formula & functional & remark & thermochemical threshold energy at 0 K [eV] \\
\hline
electron-impact ion-pair formation from gas-phase FeOCl$_{2}$ giving FeOCl⁺ and Cl⁻ & B2GP-PLYP-D3(BJ)//ωB97X-D3(BJ) & not checked against measurements; spin-contaminated & 9.05 \\